DFT results

| Formula | Space group | Theory | ΔEf [eV/atom] |
|---|---|---|---|
| NiAgSe3 | C2/m | r2SCAN meta-GGA | -0.18 |